A C atom (in C4H8O; bonded to 3 H and C) of reacted butanal (inserted into a surface Si-Si bond) on Si(100)(2×1) with 0.5 ML OH and 0.5 ML H paired on each dimer, with OH confined to one side of the row (at a coverage of 0.85/nm²) was studied in r2SCAN+rVV10 (remark: other products may be lower), where its d(C–H) equals 1.09 Å, its r(C-C) equals 1.52 Å and its height h above the top non-H atom of the adsorbate-free slab equals 2.6 Å.